{"formula": "KNa2CdH5", "sg": "Immm", "xc": "r²SCAN", "crystal density [g/cm^3]": 2.550, "avg. NN distance rNN [angstrom]": 2.196, "a [angstrom]": 3.893, "unit-cell edge length b [angstrom]": 5.961, "length of lattice vector c [angstrom]": 11.37, "mean distance d_avg of the 6 nearest atoms from the Cd site [angstrom]": 2.030}
{"formula": "AgIr2Cu", "sg": "P4/mmm", "case": "on the lattice of RuIr2Cu", "xc": "HSEsol", "density of states within about 0.2 eV of the Fermi energy [states/eV per atom]": 1.046, "avg. Fermi velocity vF [10⁵ m/s]": 4.297}
{"formula": "AsTaO4", "sg": "Cm", "xc": "HSE06+BSE", "exciton binding energy (lowest direct state) [eV]": 0.459, "589 nm refractive index with excitonic contributions included": 2.282}
{"formula": "Ti4WC4", "sg": "I4/m", "xc": "HSE", "density of states within about 0.2 eV of the Fermi energy [states/eV per atom]": 0.323}